Computed values

At the r2SCAN+rVV10 level, TlGaCl4 (thallium tetrachlorogallate) (P2_1/m) shows a number of electrons in occupied 6s states per Tl atom of 2.0, a thallium 6s band centre (filled states only, valence band top at zero) of -2.53 eV, a number of electrons in occupied 6p states per Tl atom of 0.7, a number of electrons in occupied 4s states per Ga atom of 0.8, a gallium 4s band centre (filled states only, valence band top at zero) of -7.98 eV and a number of electrons in occupied 4p states per Ga atom of 1.5.